Relaxed structures from a DFT study of an adatom of Ca on free-standing monolayer 2H-WSe2

They can include metastable forms and reference structures, such as a clean host or a free molecule. Learned potentials proposed many of the starting structures, and made any amorphous part.

A slab (CaSe72W36, charge -1, net moment 3 μB), relaxed in r2SCAN+rVV10:
109
Lattice="19.7951 0 0 -9.8975 17.143 0 0 0 19" pbc="T T F"
Se 3.303 1.897 6.796
Se 6.594 1.903 6.792
Se 9.895 1.902 6.782
Se 13.189 1.905 6.79
Se 16.486 1.909 6.802
Se 1.648 4.749 6.801
Se -1.653 4.768 6.777
Se 4.948 4.756 6.782
Se 8.246 4.761 6.784
Se 11.544 4.761 6.775
Se 14.841 4.764 6.791
Se -3.302 7.617 6.788
Se 0.001 7.611 6.789
Se 3.297 7.614 6.788
Se 6.6 7.616 6.784
Se 9.896 7.618 6.783
Se 13.196 7.619 6.782
Se -4.946 10.474 6.774
Se -1.649 10.475 6.784
Se 1.65 10.473 6.776
Se 4.951 10.477 6.788
Se 8.251 10.477 6.782
Se 11.545 10.478 6.792
Se -6.608 13.331 6.806
Se -3.301 13.332 6.788
Se -0.001 13.33 6.784
Se 3.304 13.332 6.79
Se 6.607 13.338 6.8
Se 9.905 13.331 6.795
Se -8.23 16.178 6.789
Se -4.953 16.197 6.806
Se -1.648 16.186 6.774
Se 1.648 16.191 6.788
Se 4.939 16.186 6.776
Se -0.014 1.882 6.858
Se 8.259 16.212 6.859
W 8.252 2.856 8.446
W 11.536 2.865 8.446
W 6.592 5.709 8.447
W 9.903 5.709 8.444
W 13.182 5.716 8.446
W -4.953 8.581 8.445
W -1.647 8.57 8.446
W 1.647 8.579 8.447
W 4.952 8.567 8.446
W 8.248 8.577 8.447
W 11.548 8.565 8.446
W -3.307 11.422 8.446
W 0.008 11.422 8.445
W 3.289 11.423 8.447
W -1.649 14.292 8.447
W 1.649 14.28 8.446
W -0.013 17.139 8.445
W 3.288 0 8.473
W 16.418 0.015 8.469
W 1.685 2.853 8.47
W 4.948 2.865 8.458
W 14.834 2.862 8.456
W 18.094 2.91 8.469
W -3.289 5.711 8.452
W -0.018 5.708 8.457
W 3.313 5.707 8.453
W -6.581 11.409 8.451
W 6.609 11.418 8.452
W 9.888 11.424 8.458
W -4.944 14.28 8.457
W 4.944 14.301 8.457
W 8.269 14.252 8.469
W 11.539 14.29 8.473
W -9.806 17.09 8.507
W -3.276 17.135 8.452
W 3.305 17.133 8.452
Se -0.014 1.947 10.109
Se 3.321 1.909 10.144
Se 6.606 1.903 10.111
Se 9.895 1.902 10.109
Se 13.178 1.907 10.111
Se 16.466 1.92 10.133
Se -1.661 4.792 10.143
Se 1.655 4.773 10.119
Se 4.955 4.766 10.123
Se 8.249 4.762 10.107
Se 11.542 4.762 10.114
Se 14.833 4.773 10.111
Se -3.304 7.624 10.106
Se 0.001 7.622 10.11
Se 3.299 7.621 10.108
Se 6.6 7.616 10.107
Se 9.896 7.615 10.107
Se 13.196 7.619 10.109
Se -4.941 10.468 10.12
Se -1.648 10.476 10.107
Se 1.648 10.475 10.115
Se 4.946 10.473 10.107
Se 8.246 10.465 10.122
Se 11.55 10.467 10.11
Se -6.588 13.31 10.115
Se -3.292 13.327 10.111
Se -0.001 13.328 10.107
Se 3.295 13.327 10.11
Se 6.59 13.32 10.118
Se 9.903 13.309 10.145
Se -4.926 16.189 10.115
Se -1.641 16.184 10.12
Se 1.641 16.189 10.106
Se 4.914 16.181 10.143
Se 8.202 16.179 10.108
Se -8.168 16.141 10.196
Ca 19.765 0.011 12.226

A slab (CaSe72W36, charge -1, net moment 1 μB), relaxed in HSE06:
109
Lattice="19.7233 0 0 -9.8616 17.0809 0 0 0 19" pbc="T T F"
Se 3.33 1.88 6.708
Se 9.862 1.892 6.738
Se 16.394 1.879 6.708
Se 8.221 4.742 6.741
Se 11.503 4.742 6.741
Se -3.289 7.589 6.746
Se 0 7.594 6.74
Se 3.289 7.589 6.746
Se 6.575 7.59 6.741
Se 9.862 7.592 6.742
Se 13.149 7.59 6.741
Se -4.933 10.441 6.747
Se -1.645 10.437 6.746
Se 1.645 10.437 6.746
Se 4.933 10.442 6.747
Se -3.291 13.287 6.746
Se 0 13.284 6.745
Se 3.291 13.287 6.746
Se -1.642 16.128 6.745
Se 1.642 16.128 6.745
Se 0 1.928 6.841
Se 6.58 1.898 6.755
Se 13.143 1.898 6.755
Se -1.643 4.736 6.774
Se 1.643 4.736 6.773
Se 4.938 4.737 6.752
Se 14.786 4.737 6.752
Se 8.221 10.442 6.751
Se 11.502 10.442 6.751
Se -6.586 13.296 6.765
Se 6.586 13.296 6.765
Se 9.862 13.294 6.76
Se -4.937 16.136 6.768
Se 4.937 16.136 6.768
Se -8.233 16.153 6.795
Se 8.234 16.153 6.794
W 3.303 0.044 8.431
W 9.862 -0.001 8.405
W 16.421 0.044 8.431
W 1.795 2.823 8.429
W 4.926 2.829 8.417
W 8.233 2.846 8.405
W 11.49 2.846 8.405
W 14.798 2.829 8.417
W 17.928 2.822 8.429
W 0 5.724 8.419
W 3.299 5.698 8.41
W 6.584 5.695 8.404
W 9.862 5.693 8.401
W 13.139 5.694 8.404
W 16.424 5.697 8.41
W -1.638 8.54 8.406
W 1.638 8.54 8.406
W 4.936 8.541 8.404
W 8.217 8.536 8.404
W 11.507 8.536 8.404
W 14.788 8.541 8.404
W -6.575 11.386 8.411
W -3.287 11.391 8.406
W 0 11.387 8.404
W 3.287 11.391 8.406
W 6.575 11.386 8.411
W 9.862 11.392 8.416
W -4.925 14.229 8.419
W -1.645 14.231 8.407
W 1.645 14.231 8.407
W 4.925 14.229 8.419
W 8.234 14.224 8.434
W 11.49 14.224 8.434
W -3.273 17.078 8.412
W 3.273 17.078 8.412
W -9.862 17.078 8.476
Se 6.592 1.9 10.067
Se 9.862 1.893 10.071
Se 13.131 1.9 10.066
Se 0 1.99 10.061
Se 4.945 4.748 10.069
Se 8.224 4.745 10.065
Se 11.5 4.745 10.065
Se 14.779 4.748 10.069
Se -1.655 4.759 10.065
Se 1.655 4.759 10.065
Se -3.292 7.594 10.066
Se 0 7.607 10.08
Se 3.292 7.595 10.066
Se 6.575 7.59 10.066
Se 9.862 7.589 10.063
Se 13.148 7.59 10.066
Se -4.929 10.436 10.066
Se -1.644 10.438 10.065
Se 1.644 10.438 10.065
Se 4.929 10.436 10.066
Se 8.217 10.43 10.069
Se 11.507 10.43 10.069
Se -6.566 13.275 10.079
Se -3.28 13.28 10.074
Se 0 13.282 10.066
Se 3.28 13.28 10.074
Se 6.566 13.276 10.078
Se 9.862 13.265 10.105
Se -8.179 16.122 10.111
Se -4.912 16.131 10.074
Se -1.636 16.127 10.07
Se 1.636 16.127 10.07
Se 4.913 16.131 10.074
Se 8.179 16.122 10.111
Se 3.348 1.891 10.155
Se 16.376 1.891 10.155
Ca -0.001 0.129 12.292

A slab (CaSe72W36, charge -1, net moment 3 μB), relaxed in HSE06:
109
Lattice="19.7233 0 0 -9.8616 17.0809 0 0 0 19" pbc="T T F"
Se -8.166 16.102 6.746
Se 3.287 1.884 6.788
Se 6.57 1.897 6.773
Se 9.855 1.897 6.765
Se 13.135 1.901 6.773
Se 16.411 1.913 6.787
Se 1.638 4.726 6.785
Se 4.926 4.736 6.772
Se 8.214 4.745 6.767
Se 11.499 4.749 6.762
Se -1.65 4.756 6.76
Se 14.783 4.755 6.773
Se -3.289 7.593 6.769
Se 0.002 7.583 6.775
Se 3.286 7.585 6.771
Se 6.575 7.592 6.769
Se 9.859 7.595 6.767
Se 13.147 7.597 6.765
Se -4.924 10.437 6.761
Se -1.639 10.437 6.766
Se 1.647 10.436 6.762
Se 4.936 10.442 6.772
Se 8.223 10.447 6.772
Se 11.504 10.443 6.774
Se -6.573 13.279 6.792
Se -3.283 13.283 6.77
Se 0.004 13.282 6.766
Se 3.296 13.288 6.775
Se 6.588 13.3 6.784
Se 9.873 13.293 6.787
Se -4.924 16.134 6.792
Se -1.639 16.127 6.761
Se 1.641 16.133 6.77
Se 4.917 16.132 6.759
Se -0.026 1.862 6.857
Se 8.237 16.174 6.859
W 4.934 2.846 8.441
W 8.217 2.847 8.427
W 11.49 2.856 8.426
W 14.767 2.862 8.436
W -3.282 5.7 8.433
W -0.016 5.685 8.439
W 3.291 5.688 8.434
W 6.568 5.69 8.427
W 9.86 5.695 8.424
W 13.134 5.703 8.426
W -4.932 8.548 8.426
W -1.642 8.542 8.427
W 1.644 8.545 8.427
W 4.932 8.54 8.427
W 8.219 8.548 8.427
W 11.505 8.541 8.427
W -6.559 11.366 8.433
W -3.285 11.382 8.427
W 0.008 11.383 8.425
W 3.283 11.384 8.427
W 6.582 11.387 8.434
W 9.863 11.387 8.441
W -4.915 14.225 8.439
W -1.638 14.235 8.427
W 1.642 14.232 8.427
W 4.93 14.253 8.438
W -3.26 17.079 8.433
W -0.008 17.079 8.426
W 3.285 17.073 8.432
W 16.339 0.034 8.452
W 1.671 2.843 8.454
W 18.004 2.911 8.452
W -8.208 14.245 8.458
W 8.236 14.21 8.453
W -9.702 16.992 8.486
W -6.577 17.066 8.458
Se -0.028 1.921 10.073
Se 3.306 1.898 10.118
Se 6.584 1.897 10.093
Se 9.856 1.897 10.086
Se 13.123 1.903 10.088
Se 16.388 1.926 10.11
Se 4.934 4.747 10.095
Se 8.217 4.747 10.084
Se 11.497 4.75 10.088
Se -1.658 4.781 10.123
Se 1.645 4.752 10.099
Se 14.775 4.764 10.088
Se -3.291 7.6 10.086
Se 0.001 7.595 10.086
Se 3.288 7.593 10.086
Se 6.575 7.591 10.084
Se 9.86 7.591 10.084
Se 13.147 7.596 10.086
Se -4.918 10.431 10.095
Se -1.637 10.438 10.085
Se 1.645 10.437 10.09
Se 4.93 10.437 10.086
Se 8.217 10.434 10.095
Se 11.51 10.431 10.092
Se -6.552 13.257 10.093
Se -3.272 13.276 10.091
Se 0.004 13.279 10.086
Se 3.285 13.282 10.086
Se 6.569 13.281 10.099
Se 9.871 13.269 10.119
Se -4.894 16.127 10.094
Se -1.631 16.125 10.095
Se 1.634 16.131 10.085
Se 4.891 16.126 10.124
Se 8.185 16.145 10.071
Se -8.106 16.067 10.206
Ca 19.673 0.025 12.254

A slab (CaSe72W36, charge -2), relaxed in r2SCAN+rVV10:
109
Lattice="19.7951 0 0 -9.8975 17.143 0 0 0 19" pbc="T T F"
Se 8.249 16.158 6.654
Se -0.001 1.87 6.939
Se 3.303 1.915 6.874
Se 6.6 1.902 6.863
Se 9.896 1.902 6.863
Se 13.193 1.915 6.874
Se 16.498 1.87 6.939
Se -1.649 4.709 6.917
Se 1.641 4.76 6.866
Se 4.946 4.767 6.87
Se 8.248 4.763 6.858
Se 11.551 4.767 6.87
Se 14.856 4.76 6.865
Se -3.296 7.592 6.892
Se -0.002 7.592 6.893
Se 3.299 7.613 6.873
Se 6.597 7.621 6.859
Se 9.899 7.621 6.858
Se 13.198 7.614 6.873
Se -4.949 10.472 6.867
Se -1.649 10.461 6.869
Se 1.65 10.472 6.868
Se 4.948 10.481 6.856
Se 8.248 10.469 6.85
Se 11.549 10.481 6.856
Se -6.611 13.342 6.858
Se -3.302 13.328 6.865
Se 0.003 13.328 6.865
Se 3.312 13.342 6.859
Se 6.628 13.344 6.885
Se 9.869 13.343 6.886
Se -8.289 16.224 6.914
Se -4.954 16.187 6.857
Se -1.649 16.187 6.862
Se 1.655 16.187 6.856
Se 4.991 16.225 6.915
W 3.338 0.027 8.539
W 13.158 0.027 8.539
W 4.959 2.859 8.532
W 8.248 2.86 8.524
W 11.538 2.859 8.531
W 3.286 5.709 8.54
W 6.606 5.72 8.525
W 9.891 5.72 8.525
W 13.21 5.709 8.539
W -1.649 8.565 8.547
W 1.655 8.571 8.537
W 4.953 8.58 8.526
W 8.248 8.573 8.522
W 11.544 8.58 8.526
W 14.841 8.571 8.536
W -6.602 11.435 8.526
W -3.296 11.422 8.529
W -0.003 11.422 8.53
W 3.303 11.435 8.526
W 6.608 11.399 8.525
W 9.888 11.398 8.525
W -4.956 14.285 8.527
W -1.649 14.284 8.525
W 1.657 14.286 8.527
W 4.955 14.276 8.529
W 11.541 14.276 8.529
W 8.248 14.438 8.538
W 6.83 17.019 8.548
W 9.669 17.019 8.548
W -3.302 17.132 8.527
W 0.003 17.132 8.527
W 18.146 2.836 8.605
W 1.704 2.9 8.553
W 14.793 2.901 8.552
W 0.017 5.685 8.562
W 16.479 5.685 8.562
Se 0.062 1.838 10.216
Se 16.435 1.838 10.215
Se 3.332 1.91 10.21
Se 6.607 1.901 10.19
Se 9.889 1.901 10.19
Se 13.165 1.911 10.21
Se 1.669 4.768 10.249
Se 4.961 4.768 10.193
Se 8.248 4.764 10.191
Se 11.536 4.768 10.193
Se 14.828 4.769 10.248
Se -3.307 7.621 10.206
Se 0.008 7.621 10.207
Se 3.31 7.623 10.195
Se 6.602 7.623 10.189
Se 9.895 7.623 10.189
Se 13.187 7.623 10.195
Se -4.953 10.481 10.192
Se -1.649 10.477 10.2
Se 1.654 10.481 10.193
Se 4.95 10.482 10.195
Se 8.248 10.467 10.196
Se 11.547 10.482 10.195
Se -6.608 13.338 10.194
Se -3.301 13.332 10.188
Se 0.002 13.332 10.188
Se 3.31 13.339 10.194
Se 6.62 13.334 10.179
Se 9.876 13.333 10.179
Se -8.276 16.203 10.163
Se -4.943 16.181 10.203
Se -1.649 16.186 10.19
Se 1.645 16.181 10.204
Se 4.978 16.204 10.163
Se -1.649 4.769 10.254
Se 8.249 16.16 10.461
Ca 18.147 2.657 12.346

A slab (CaSe72W36, charge -2, net moment 2 μB), relaxed in r2SCAN+rVV10:
109
Lattice="19.7951 0 0 -9.8975 17.143 0 0 0 19" pbc="T T F"
Se 8.251 16.145 6.7
Se 3.319 1.918 6.906
Se 6.605 1.905 6.905
Se 9.896 1.906 6.907
Se 13.189 1.912 6.918
Se 1.646 4.762 6.902
Se 4.952 4.77 6.911
Se 8.251 4.767 6.9
Se 11.551 4.772 6.913
Se 14.853 4.767 6.899
Se -3.299 7.606 6.921
Se -0.002 7.601 6.926
Se 3.301 7.614 6.915
Se 6.6 7.625 6.906
Se 9.902 7.627 6.906
Se 13.199 7.618 6.912
Se -4.95 10.477 6.906
Se -1.649 10.467 6.903
Se 1.652 10.474 6.908
Se 4.951 10.485 6.9
Se 8.249 10.482 6.901
Se 11.55 10.484 6.898
Se -6.609 13.344 6.899
Se -3.304 13.331 6.906
Se 0.004 13.331 6.908
Se 3.308 13.342 6.899
Se 6.611 13.344 6.917
Se 9.872 13.352 6.931
Se -4.948 16.189 6.89
Se -1.65 16.191 6.905
Se 1.647 16.187 6.888
Se 4.973 16.223 6.949
Se 0.017 1.871 6.978
Se 16.487 1.857 6.986
Se -1.652 4.721 6.956
Se -8.281 16.234 6.96
W 3.359 0.037 8.576
W 13.141 0.014 8.577
W 18.153 2.834 8.625
W 1.729 2.901 8.591
W 4.963 2.863 8.573
W 8.248 2.867 8.566
W 11.538 2.865 8.573
W 14.788 2.914 8.591
W 0.022 5.697 8.595
W 3.289 5.706 8.58
W 6.609 5.718 8.568
W 9.891 5.722 8.568
W 13.214 5.714 8.58
W 16.469 5.707 8.595
W -4.952 8.575 8.575
W -1.654 8.574 8.58
W 1.653 8.571 8.575
W 4.952 8.585 8.569
W 8.25 8.579 8.567
W 11.553 8.585 8.569
W -6.603 11.436 8.567
W -3.294 11.422 8.568
W -0.006 11.421 8.568
W 3.305 11.436 8.567
W 6.602 11.419 8.569
W 9.9 11.412 8.569
W -8.246 14.283 8.57
W -4.956 14.293 8.566
W -1.652 14.284 8.565
W 1.657 14.295 8.566
W 4.948 14.279 8.57
W 8.227 14.424 8.582
W 6.816 16.984 8.582
W 9.669 17.023 8.582
W -3.307 17.134 8.567
W 0.008 17.13 8.567
Se 0.074 1.842 10.235
Se 16.429 1.829 10.227
Se 6.612 1.903 10.231
Se 9.889 1.903 10.229
Se 13.164 1.907 10.243
Se 4.964 4.77 10.236
Se 8.25 4.766 10.235
Se 11.538 4.772 10.235
Se -3.306 7.631 10.245
Se 0.005 7.627 10.241
Se 3.308 7.623 10.233
Se 6.602 7.627 10.229
Se 9.9 7.628 10.229
Se 13.192 7.627 10.236
Se -4.952 10.485 10.232
Se -1.649 10.48 10.239
Se 1.653 10.482 10.23
Se 4.95 10.486 10.235
Se 8.249 10.48 10.235
Se 11.55 10.485 10.237
Se -6.605 13.342 10.234
Se -3.303 13.333 10.225
Se 0.003 13.333 10.224
Se 3.304 13.339 10.235
Se 6.603 13.336 10.231
Se 9.88 13.344 10.216
Se -8.272 16.216 10.19
Se -4.939 16.183 10.249
Se -1.65 16.188 10.227
Se 4.964 16.204 10.202
Se 3.345 1.913 10.255
Se -1.652 4.78 10.257
Se 1.665 4.77 10.281
Se 14.834 4.776 10.285
Se 1.638 16.18 10.251
Se 8.252 16.149 10.485
Ca 18.139 2.705 12.3

A slab (CaSe72W36, charge -2, net moment 4 μB), relaxed in r2SCAN+rVV10:
109
Lattice="19.7951 0 0 -9.8975 17.143 0 0 0 19" pbc="T T F"
Se 8.248 16.161 6.749
Se 1.647 4.776 6.838
Se 8.248 4.763 6.843
Se 14.849 4.776 6.836
Se -1.65 10.472 6.845
Se 4.948 10.478 6.842
Se 11.548 10.478 6.842
Se -4.948 16.187 6.839
Se 1.649 16.187 6.839
Se 0.008 1.878 6.931
Se 3.296 1.906 6.869
Se 6.598 1.903 6.853
Se 9.898 1.903 6.853
Se 13.201 1.906 6.869
Se 16.488 1.877 6.931
Se -1.649 4.735 6.904
Se 4.947 4.766 6.857
Se 11.549 4.766 6.857
Se -3.297 7.605 6.873
Se -0.002 7.606 6.873
Se 3.3 7.614 6.863
Se 6.597 7.619 6.853
Se 9.9 7.619 6.853
Se 13.196 7.614 6.863
Se -4.949 10.474 6.853
Se 1.649 10.474 6.853
Se 8.248 10.475 6.85
Se -6.602 13.333 6.851
Se -3.302 13.329 6.853
Se 0.002 13.329 6.853
Se 3.303 13.333 6.851
Se 6.611 13.333 6.867
Se 9.885 13.333 6.867
Se -8.258 16.198 6.879
Se -1.65 16.19 6.851
Se 4.958 16.198 6.879
W 1.693 2.933 8.536
W 4.956 2.862 8.518
W 8.248 2.868 8.511
W 11.54 2.862 8.518
W 14.804 2.934 8.536
W 0.032 5.701 8.542
W 3.285 5.703 8.526
W 6.607 5.712 8.514
W 9.89 5.711 8.514
W 13.211 5.704 8.526
W 16.463 5.7 8.541
W -4.952 8.576 8.52
W -1.649 8.588 8.526
W 1.653 8.576 8.521
W 4.951 8.586 8.515
W 8.248 8.572 8.512
W 11.545 8.586 8.515
W -3.291 11.42 8.514
W -0.008 11.42 8.514
W 3.306 11.423 8.513
W 6.593 11.409 8.515
W 9.903 11.409 8.515
W 13.19 11.423 8.513
W -4.949 14.296 8.513
W -1.65 14.284 8.511
W 1.65 14.295 8.513
W 4.947 14.275 8.518
W 11.548 14.274 8.518
W 8.248 14.358 8.528
W 6.712 17.025 8.535
W 9.783 17.026 8.535
W -6.566 17.136 8.523
W -3.309 17.131 8.512
W 0.009 17.131 8.512
W 3.267 17.135 8.522
W 18.146 2.85 8.575
Se 0.066 1.846 10.179
Se 16.429 1.845 10.178
Se 3.321 1.902 10.183
Se 6.605 1.901 10.173
Se 9.891 1.901 10.173
Se 13.175 1.902 10.181
Se -1.649 4.801 10.205
Se 1.666 4.784 10.238
Se 4.96 4.765 10.181
Se 8.248 4.761 10.181
Se 11.537 4.765 10.181
Se 14.83 4.784 10.239
Se -3.304 7.631 10.185
Se 0.005 7.632 10.186
Se 3.307 7.623 10.177
Se 6.599 7.62 10.174
Se 9.897 7.62 10.174
Se 13.189 7.623 10.177
Se -4.95 10.482 10.177
Se -1.65 10.484 10.19
Se 1.651 10.482 10.177
Se 4.947 10.478 10.186
Se 8.248 10.473 10.178
Se 11.549 10.478 10.186
Se -6.597 13.329 10.177
Se -3.3 13.331 10.171
Se 0 13.331 10.171
Se 3.298 13.329 10.177
Se 6.604 13.323 10.174
Se 9.892 13.323 10.174
Se -8.244 16.179 10.17
Se -4.939 16.182 10.192
Se -1.65 16.189 10.172
Se 1.639 16.181 10.192
Se 4.945 16.179 10.17
Se 8.248 16.154 10.33
Ca 18.145 2.756 12.251

A slab (CaSe72W36, charge +2), relaxed in HSE06:
109
Lattice="19.7233 0 0 -9.8616 17.0809 0 0 0 19" pbc="T T F"
Se 6.57 1.9 6.84
Se 9.861 1.9 6.825
Se 13.153 1.9 6.84
Se 4.931 4.739 6.84
Se 8.217 4.744 6.824
Se 11.505 4.744 6.824
Se 14.792 4.739 6.84
Se -3.289 7.586 6.828
Se 0 7.579 6.834
Se 3.289 7.586 6.829
Se 6.576 7.59 6.825
Se 9.861 7.591 6.824
Se 13.146 7.59 6.825
Se -4.936 10.439 6.828
Se -1.646 10.436 6.822
Se 1.646 10.436 6.822
Se 4.936 10.439 6.828
Se 8.222 10.44 6.84
Se 11.5 10.44 6.84
Se -3.298 13.291 6.834
Se 0 13.288 6.822
Se 3.297 13.291 6.834
Se -1.647 16.136 6.828
Se 1.647 16.136 6.828
Se 0 1.887 6.916
Se 3.286 1.897 6.869
Se 16.436 1.897 6.869
Se -1.647 4.731 6.858
Se 1.646 4.731 6.858
Se -6.587 13.289 6.857
Se 6.587 13.289 6.857
Se 9.861 13.285 6.869
Se -8.227 16.137 6.916
Se -4.941 16.141 6.857
Se 4.94 16.141 6.857
Se 8.227 16.137 6.916
W 3.309 0.016 8.546
W 6.582 0.003 8.505
W 9.861 0.003 8.489
W 13.141 0.003 8.505
W 16.414 0.016 8.546
W 1.669 2.857 8.546
W 4.939 2.852 8.518
W 8.221 2.85 8.492
W 11.501 2.85 8.492
W 14.783 2.852 8.518
W 18.054 2.857 8.546
W 0 5.691 8.513
W 3.294 5.698 8.505
W 6.579 5.695 8.492
W 9.861 5.693 8.486
W 13.144 5.695 8.492
W 16.429 5.698 8.505
W -1.646 8.54 8.489
W 1.645 8.54 8.489
W 4.933 8.539 8.489
W 8.219 8.535 8.492
W 11.504 8.535 8.492
W 14.79 8.539 8.489
W -3.289 11.385 8.489
W 0 11.387 8.483
W 3.288 11.385 8.489
W 6.573 11.378 8.505
W 9.861 11.377 8.518
W 13.15 11.378 8.505
W -4.933 14.235 8.513
W -1.643 14.235 8.489
W 1.643 14.235 8.489
W 4.933 14.235 8.513
W 8.221 14.207 8.546
W 11.501 14.207 8.546
W 0 0 8.587
Se -1.641 10.44 10.148
Se 1.64 10.44 10.148
Se 0 13.281 10.148
Se 3.321 1.917 10.205
Se 6.596 1.902 10.167
Se 9.861 1.899 10.154
Se 13.126 1.902 10.167
Se 16.402 1.917 10.205
Se 0 1.966 10.208
Se 8.224 4.748 10.153
Se 11.499 4.748 10.153
Se -1.659 4.78 10.183
Se 1.658 4.78 10.183
Se 4.946 4.761 10.167
Se 14.777 4.761 10.167
Se -3.291 7.604 10.157
Se 0 7.605 10.158
Se 3.291 7.604 10.157
Se 6.575 7.59 10.154
Se 9.861 7.584 10.153
Se 13.147 7.59 10.154
Se -4.922 10.429 10.157
Se 4.922 10.429 10.157
Se 8.211 10.416 10.167
Se 11.512 10.416 10.167
Se 9.861 13.246 10.205
Se -6.551 13.254 10.182
Se -3.275 13.278 10.157
Se 3.275 13.278 10.157
Se 6.551 13.254 10.183
Se -8.159 16.097 10.208
Se -4.893 16.126 10.183
Se -1.631 16.128 10.157
Se 1.631 16.128 10.157
Se 4.892 16.126 10.182
Se 8.158 16.097 10.208
Ca 0 -0.001 12.178

A slab (CaSe72W36, charge +1, net moment 1 μB), relaxed in HSE06:
109
Lattice="19.7233 0 0 -9.8616 17.0809 0 0 0 19" pbc="T T F"
Se 3.288 1.898 6.734
Se 6.572 1.899 6.715
Se 9.862 1.898 6.706
Se 13.151 1.899 6.715
Se 16.436 1.898 6.734
Se -1.645 4.733 6.729
Se 1.645 4.733 6.729
Se 4.931 4.742 6.715
Se 8.218 4.744 6.705
Se 11.505 4.744 6.705
Se 14.792 4.742 6.715
Se -3.288 7.588 6.709
Se 0 7.582 6.714
Se 3.288 7.588 6.709
Se 6.575 7.59 6.706
Se 9.862 7.591 6.705
Se 13.148 7.591 6.706
Se -4.934 10.439 6.709
Se -1.645 10.437 6.707
Se 1.645 10.437 6.707
Se 4.934 10.439 6.709
Se 8.22 10.438 6.715
Se 11.503 10.438 6.715
Se -6.585 13.289 6.729
Se -3.295 13.289 6.714
Se 0 13.286 6.707
Se 3.295 13.289 6.714
Se 6.585 13.289 6.729
Se 9.862 13.284 6.734
Se -4.94 16.138 6.729
Se -1.646 16.134 6.709
Se 1.646 16.134 6.709
Se 4.94 16.138 6.729
Se 0 1.884 6.769
Se -8.23 16.138 6.769
Se 8.229 16.138 6.769
W 0 0 8.446
W 3.299 0.014 8.406
W 6.579 0.002 8.379
W 9.862 0.001 8.369
W 13.144 0.002 8.379
W 16.424 0.014 8.406
W 1.662 2.849 8.406
W 8.221 2.849 8.37
W 11.502 2.849 8.37
W 18.061 2.85 8.406
W 4.938 2.851 8.386
W 14.785 2.851 8.386
W 0 5.69 8.386
W 3.292 5.696 8.379
W 6.578 5.694 8.37
W 9.862 5.693 8.367
W 13.145 5.695 8.37
W 16.431 5.696 8.379
W -1.645 8.539 8.37
W 1.645 8.539 8.37
W 4.932 8.539 8.369
W 8.218 8.536 8.37
W 11.505 8.536 8.37
W 14.791 8.539 8.369
W -3.288 11.386 8.37
W 0 11.387 8.367
W 3.288 11.386 8.37
W 6.574 11.381 8.379
W 9.862 11.378 8.386
W 13.149 11.381 8.379
W -4.934 14.235 8.386
W -1.644 14.235 8.37
W 1.644 14.235 8.37
W 4.934 14.235 8.386
W 8.224 14.216 8.406
W 11.499 14.216 8.406
Se 6.589 1.901 10.04
Se 9.862 1.898 10.032
Se 13.135 1.902 10.04
Se 8.222 4.746 10.031
Se 11.501 4.746 10.031
Se 4.942 4.755 10.04
Se 14.782 4.755 10.04
Se -3.29 7.598 10.035
Se 0 7.598 10.036
Se 3.29 7.598 10.035
Se 6.575 7.59 10.032
Se 9.862 7.586 10.031
Se 13.148 7.591 10.032
Se -4.926 10.432 10.035
Se -1.642 10.439 10.03
Se 1.642 10.439 10.03
Se 4.926 10.432 10.035
Se 8.214 10.423 10.04
Se 11.509 10.423 10.041
Se -3.281 13.281 10.036
Se 0 13.283 10.03
Se 3.281 13.281 10.036
Se -1.636 16.13 10.035
Se 1.636 16.13 10.035
Se 0 1.945 10.077
Se 3.313 1.912 10.07
Se 16.41 1.912 10.07
Se -1.654 4.766 10.052
Se 1.654 4.766 10.052
Se -6.561 13.265 10.052
Se 6.561 13.265 10.052
Se 9.862 13.255 10.07
Se -8.177 16.107 10.077
Se -4.907 16.13 10.052
Se 4.907 16.13 10.052
Se 8.176 16.107 10.077
Ca -0.001 0.001 12.295
